DFT results

initially bare Rh(100), after adsorbing 10.5 Cl per nm², removal of one surface atom as RhCl3(g), 1.15 nm² cell; rev-vdW-DF2//r2SCAN+rVV10 (remark: not checked against measurements; an upper bound; its electronic state is in doubt; r2SCAN+rVV10's magnetism here may be an artefact); E_rem, lowest value among the sites found, any ligands sourced from the surface: 3.60 eV
4H-SiC(11-20) with 18.6 Cl per nm² adsorbed onto the initially bare surface, removal of one surface atom as SiCl3(g), surface unit cell of 1.07 nm²; r2SCAN+rVV10 (remark: not checked against measurements; a rebuilt layer, which a real surface needn't reach; an upper bound); E_rem, lowest value among the sites found, any ligands sourced from the surface: 0.74 eV
bare 2×2-reconstructed Si(111) containing adatoms and rest atoms, following chlorine adsorption to 7.8 × 10¹⁴ cm⁻², removal of one surface atom as SiCl4(g), surface unit cell of 1.53 nm²; HSE06//r2SCAN+rVV10 (remark: not checked against measurements; a rebuilt layer, which a real surface needn't reach; an upper bound); E_rem, lowest value among the sites found, any ligands sourced from the surface: 3.11 eV
I adsorbed on clean Ge(100)-p(2×2) with tilted dimers, 9.4 atoms/nm², removal of one surface atom as GeI2(g), surface unit cell of 1.28 nm²; HSE06//r2SCAN+rVV10 (remark: not checked against measurements; a rebuilt layer, which a real surface needn't reach; an upper bound); E_rem, lowest value among the sites found, any ligands sourced from the surface: 0.83 eV